We ran r2SCAN meta-GGA on MnV2S3 (space group Immm, #71) and found that its maximum local magnetic moment is 4.26 μB, its volume magnetization μ0M is 0.00 T and its energy advantage of parallel spin alignment over the best alternative arrangement is -146 meV per magnetic atom.
When Li3FeN2 (space group Ibam, #72) is calculated with r2SCAN meta-GGA, the calculated density is 3.16 g/cm3, the energy above the convex hull of competing phases is -75 meV atom⁻¹ and the atomisation energy per atom is 3.73 eV atom⁻¹.